| compound | space group | method | computed energy gap [eV] |
|---|---|---|---|
| KLaTi2O6 | Amm2 | DFT-HSE06 | 3.52 |